Calculations on Ni2BaSb2 [No. 12] with DFT (r2SCAN) yield a volume-normalised absorption cross-section of a small spherical particle in water over 400–700 nm of 22 μm²/μm³ and a volume-normalised absorption cross-section of a small spherical particle in water over 700–1350 nm of 7.6 μm²/μm³. With r²SCAN+rVV10, we obtain for Th2AcLaSb4 [No. 10] a shortest Th–Sb distance of 3.17 Å, a shortest La–Sb distance of 3.28 Å and a shortest Ac–Sb distance of 3.32 Å. Calculations on TcLi2O4 [No. 122] with DFT (r2SCAN) yield a ΔHf of -1.87 eV/atom. With DFT (r2SCAN), we obtain for Al20V2Lu [No. 227] a bulk modulus K of 102 GPa. With DFT (r2SCAN), we obtain for TiCaS3 [No. 62] a density of states effective mass for electrons of 1.5 m_e, an effective DOS Nc (T = 300 K) of 4.7e+19 per cm³, an energy separation to the next conduction band of 0.00 eV, a hole mass of 0.37 m_e, a hole density-of-states effective mass of 0.36 m_e and a 300 K effective density of valence-band states NV of 5.4e+18 per cm³. With r²SCAN+rVV10, we obtain for Ag2LaSbSe4 [No. 74] a silver 4d occupation number per atom of 9.9, a DOS-weighted average of E − E_VBM over occupied Ag 4d states of -3.64 eV, a lanthanum 5d occupation number per atom of 1.8, a lanthanum 4f occupation number per atom of 0.2, a DOS-weighted average of E − E_VBM over occupied La 4f states of -1.69 eV and an antimony 5s occupation number per atom of 1.9. With r²SCAN+rVV10 shifted to the HSE06 gap, we obtain for TaC10N2H10Cl4 [No. 12] a static refractive index n(0) of 1.94, an optical dielectric constant of 3.77, a real refractive index (589 nm) of 2.11, a long-wavelength refractive-index anisotropy of 0.367, a double refraction for 589 nm light of 0.793 and a direct absorption edge (α = 1 μm⁻¹) of 1.87 eV. Calculations on YCeLi2F8 [No. 82] with r²SCAN+U yield an energy above the convex hull of 19 meV/atom and a mass per unit volume of 4.32 g/cc. With DFT (r2SCAN), we obtain for Pt5Ca6 [No. 71] a ρλ figure of merit along the worst transport axis of 32.4 ×10⁻¹⁶ Ω m². With DFT (r2SCAN), we obtain for Hg2AgPO4 [No. 55] a density of states effective mass for electrons of 0.39 m_e, an effective DOS Nc (T = 300 K) of 6.2e+18 per cm³, an energy separation to the next conduction band of 1.15 eV, a hole mass of 0.65 m_e, a hole density-of-states effective mass of 0.65 m_e and a 300 K effective density of valence-band states NV of 1.3e+19 per cm³. With r²SCAN+U+rVV10, we obtain for VBe2CsCl8 [No. 148] an effective mass of electrons of 10.00 m_e. With DFT (r2SCAN), we obtain for Pd3PtAg3 [R-3] a ρλ figure of merit along the worst transport axis of 20.5 ×10⁻¹⁶ Ω m². Calculations on C12H16N2O4S [C2] with r²SCAN+rVV10 yield a ΔHf of -0.34 eV/atom. With hybrid DFT (HSE06), we obtain for Tl3Cu2O4 [C2/c] a computed bandgap energy of 1.09 eV. Calculations on ScWFe4 [F-43m] with DFT (r2SCAN) yield a principal component of the electric field gradient at the scandium site of 0.00 ×10²¹ V/m², a principal component of the electric field gradient at the tungsten site of 0.00 ×10²¹ V/m², a principal component of the electric field gradient at the iron site of -5.79 ×10²¹ V/m² and an electric field gradient asymmetry η at the iron nucleus of 0.00. With DFT (r2SCAN), we obtain for TiAgB [R3m] an atomic volume of 13.1 A^3/atom. With r²SCAN+U, we obtain for BaCoCO3F2 [No. 173] a density of states effective mass for electrons of 15 m_e, an effective DOS Nc (T = 300 K) of 1.4e+21 per cm³, a ΔE to next CB (same spin) of 0.00 eV, a hole mass of 18 m_e, a hole density-of-states effective mass of 18 m_e and a 300 K effective density of valence-band states NV of 1.9e+21 per cm³. With hybrid DFT (HSE06), we obtain for CdNa2Br4 [No. 65] a computed bandgap energy of 4.38 eV. With DFT (r2SCAN), we obtain for LaYNi [P21/m] a nickel 3d occupation number per atom of 8.8 and an occupied Ni 3d band center relative to the Fermi level of -2.10 eV. With DFT (r2SCAN), we obtain for TiRh2Sb [No. 139] an imaginary part of the interband dielectric function at 0.5 eV of 33, an imaginary part of the interband dielectric function at 0.75 eV of 31, an imaginary part of the interband dielectric function at 1 eV of 27, an imaginary part of the interband dielectric function at 1.25 eV of 21, an imaginary part of the interband dielectric function at 1.5 eV of 24 and an imaginary part of the interband dielectric function at 2 eV of 23. With r²SCAN shifted to the HSE06 gap, we obtain for Ag2AcBSe4 [No. 23] a static refractive index n(0) of 2.78, an optical dielectric constant of 7.72, a real refractive index (589 nm) of 3.10, a long-wavelength refractive-index anisotropy of 0.152, a double refraction for 589 nm light of 0.214 and a direct absorption edge (α = 1 μm⁻¹) of 2.25 eV. With r²SCAN+rVV10, we obtain for MgYbRb2Sb2 [No. 115] a computed bandgap energy of 0.30 eV. Calculations on Zn4Rh2Ni [No. 139] with DFT (r2SCAN) yield a L* (CIELAB colour) of 82, a CIELAB a* (+ red, − green) of -2, a CIELAB b* (+ yellow, − blue) of 6 and a C* (CIELAB color) of 6. Calculations on NiYSb [No. 216] with DFT (r2SCAN) yield a bulk modulus K of 98 GPa. With DFT (r2SCAN), we obtain for CaLa2HfP4 [P2/m] an unscreened Drude plasma energy of 1.53 eV, a minimum unscreened plasma energy over polarizations of 1.34 eV, a lowest bulk plasmon energy of 15.63 eV, a solar absorptance αs (opaque) of 63 %, a fraction of daylight transmitted by a 10-nm-thick film of 40 % and a spectral width of the indefinite-permittivity range of 0.00 eV. Calculations on HfTl2Si2O7 [No. 11] with DFT (r2SCAN) yield a shortest Si–O distance of 1.62 Å, a shortest Hf–O distance of 2.05 Å and a shortest Tl–O distance of 2.85 Å. Calculations on SnPt2Ba2 [No. 71] with DFT (r2SCAN) yield a principal component of the electric field gradient at the barium site of -12.5 ×10²¹ V/m², an electric field gradient asymmetry η at the barium nucleus of 0.51, a magnitude of e²qQ/h at the Ba site of 71.4 MHz, a highest Ba NQR frequency of 37.2 MHz, a principal component of the electric field gradient at the tin site of -7.03 ×10²¹ V/m² and an electric field gradient asymmetry η at the tin nucleus of 0.02. With r²SCAN+rVV10, we obtain for AlAgCl5 [No. 15] an effective mass of electrons of 2.50 m_e. Calculations on In2HoCsBr6 [No. 146] with r²SCAN+rVV10 shifted to the HSE06 gap yield a static refractive index n(0) of 1.97, an optical dielectric constant of 3.88, a real refractive index (589 nm) of 2.06, a long-wavelength refractive-index anisotropy of 0.030, a double refraction for 589 nm light of 0.037 and a reciprocal dispersive power of 15. With r²SCAN shifted to the HSE06 gap, we obtain for AgCrZrSe4 [Imma] a computed excess of the optical onset over the energy gap of 0.09 eV, a direct absorption edge (α = 10 μm⁻¹) of 1.63 eV, an α_dir(589 nm) of 18 per μm and an ideal solar cell efficiency for a 0.5 μm thick absorber with direct absorption only of 28.6 %. With r²SCAN+rVV10, we obtain for Nb2Tl5S4Cl9 [No. 71] a chlorine 3p occupation number per atom of 5.4 and a DOS-weighted average of E − E_VBM over occupied Cl 3p states of -3.06 eV. Calculations on Sc3Pt5 [Cmmm] with DFT (r2SCAN) yield a shortest Sc–Pt distance of 2.69 Å.